First-principles data

Task: estimate the r2SCAN + spin-orbit coupling result for electrons as charge carriers in monoclinic K2TeS3 (P21/c).
Answer: Seebeck coefficient (1e+18 cm⁻³ doping, 600 K) -667 μV K⁻¹, Seebeck coefficient (1e+19 cm⁻³ doping, 600 K) -469 μV K⁻¹, Seebeck coefficient (1e+20 cm⁻³ doping, 600 K) -269 μV K⁻¹ and Seebeck coefficient (1e+21 cm⁻³ doping, 600 K) -57 μV K⁻¹

Task: estimate the HSE06 + spin-orbit coupling result for p-type transport in monoclinic LaInGeS4 (P21).
Answer: Seebeck coefficient (1e+18 cm⁻³ doping, 600 K) 615 μV K⁻¹, Seebeck coefficient (1e+19 cm⁻³ doping, 600 K) 418 μV K⁻¹, Seebeck coefficient (1e+20 cm⁻³ doping, 600 K) 226 μV K⁻¹ and Seebeck coefficient (1e+21 cm⁻³ doping, 600 K) 71 μV K⁻¹

Task: estimate the HSE06 + spin-orbit coupling result for p-type transport in cubic Ag3Sn2Si3P6 (I-43m).
Answer: Seebeck coefficient (1e+18 cm⁻³ doping, 600 K) 78 μV K⁻¹, Seebeck coefficient (1e+19 cm⁻³ doping, 600 K) 433 μV K⁻¹, Seebeck coefficient (1e+20 cm⁻³ doping, 600 K) 284 μV K⁻¹ and Seebeck coefficient (1e+21 cm⁻³ doping, 600 K) 71 μV K⁻¹

Task: estimate the r2SCAN + spin-orbit coupling result for electrons in Na4P4O12·4H2O (P-1).
Answer: Seebeck coefficient (1e+18 cm⁻³ doping, 600 K) -505 μV K⁻¹, Seebeck coefficient (1e+19 cm⁻³ doping, 600 K) -309 μV K⁻¹ and Seebeck coefficient (1e+20 cm⁻³ doping, 600 K) -132 μV K⁻¹

Q: What does r2SCAN + spin-orbit coupling give for p-type transport in monoclinic TeSe2 (C2) (remark: The undoped crystal's own electrons and holes change the coefficient by 10 μV/K or more up to 10¹⁹ per cm³ at 900 K, and the second set's often at heavier doping and lower temperature too. Those values hang on the gap, and on giving electrons and holes the same relaxation time. r2SCAN usually makes a gap too narrow. HSE06 gives these bands a gap of 1.05 eV)?
A: The Seebeck coefficient (1e+18 cm⁻³ doping, 600 K) is 641 μV K⁻¹, the Seebeck coefficient (1e+19 cm⁻³ doping, 600 K) is 451 μV K⁻¹, the Seebeck coefficient (1e+20 cm⁻³ doping, 600 K) is 262 μV K⁻¹ and the Seebeck coefficient (1e+21 cm⁻³ doping, 600 K) is 96 μV K⁻¹.

Q: What does HSE06 + spin-orbit coupling give for p-type transport in rhombohedral BaCa6O(PO4)4 (R-3m) (remark: The holes are so heavy that they may hop rather than move in bands, which the calculation assumes)?
A: The Seebeck coefficient (1e+18 cm⁻³ doping, 600 K) is 819 μV K⁻¹, the Seebeck coefficient (1e+19 cm⁻³ doping, 600 K) is 621 μV K⁻¹, the Seebeck coefficient (1e+20 cm⁻³ doping, 600 K) is 422 μV K⁻¹ and the Seebeck coefficient (1e+21 cm⁻³ doping, 600 K) is 217 μV K⁻¹.

Q: What does r2SCAN + spin-orbit coupling give for p-type transport in tetragonal Ca2GeB2O7 (P-421m) (remark: The holes are so heavy that they may hop rather than move in bands, which the calculation assumes)?
A: The Seebeck coefficient (1e+18 cm⁻³ doping, 600 K) is 880 μV K⁻¹, the Seebeck coefficient (1e+19 cm⁻³ doping, 600 K) is 682 μV K⁻¹, the Seebeck coefficient (1e+20 cm⁻³ doping, 600 K) is 483 μV K⁻¹ and the Seebeck coefficient (1e+21 cm⁻³ doping, 600 K) is 285 μV K⁻¹.

Q: What does r2SCAN + spin-orbit coupling give for electrons as charge carriers in monoclinic MgZn7O8 (Cm)?
A: The Seebeck coefficient (1e+18 cm⁻³ doping, 600 K) is -395 μV K⁻¹, the Seebeck coefficient (1e+19 cm⁻³ doping, 600 K) is -206 μV K⁻¹ and the Seebeck coefficient (1e+20 cm⁻³ doping, 600 K) is -69 μV K⁻¹.

Task: estimate the r2SCAN + spin-orbit coupling result for p-type transport in monoclinic InP3O9 (Cc) (remark: The holes are so heavy that they may hop rather than move in bands, which the calculation assumes).
Answer: Seebeck coefficient (1e+18 cm⁻³ doping, 600 K) 800 μV K⁻¹, Seebeck coefficient (1e+19 cm⁻³ doping, 600 K) 602 μV K⁻¹, Seebeck coefficient (1e+20 cm⁻³ doping, 600 K) 404 μV K⁻¹ and Seebeck coefficient (1e+21 cm⁻³ doping, 600 K) 207 μV K⁻¹

Task: estimate the r2SCAN + spin-orbit coupling result for holes in ZrNbO4F (P2221).
Answer: Seebeck coefficient (1e+18 cm⁻³ doping, 600 K) 749 μV K⁻¹, Seebeck coefficient (1e+19 cm⁻³ doping, 600 K) 551 μV K⁻¹, Seebeck coefficient (1e+20 cm⁻³ doping, 600 K) 355 μV K⁻¹ and Seebeck coefficient (1e+21 cm⁻³ doping, 600 K) 175 μV K⁻¹

Task: estimate the HSE06 + spin-orbit coupling result for p-type transport in trigonal Nb3TeI7 (P3m1).
Answer: Seebeck coefficient (1e+18 cm⁻³ doping, 600 K) 686 μV K⁻¹, Seebeck coefficient (1e+19 cm⁻³ doping, 600 K) 488 μV K⁻¹, Seebeck coefficient (1e+20 cm⁻³ doping, 600 K) 298 μV K⁻¹ and Seebeck coefficient (1e+21 cm⁻³ doping, 600 K) 137 μV K⁻¹

Q: What does r2SCAN + spin-orbit coupling give for electrons as charge carriers in monoclinic Sn(BF4)2 (C2/m)?
A: The Seebeck coefficient (1e+18 cm⁻³ doping, 600 K) is -629 μV K⁻¹, the Seebeck coefficient (1e+19 cm⁻³ doping, 600 K) is -431 μV K⁻¹, the Seebeck coefficient (1e+20 cm⁻³ doping, 600 K) is -239 μV K⁻¹ and the Seebeck coefficient (1e+21 cm⁻³ doping, 600 K) is -83 μV K⁻¹.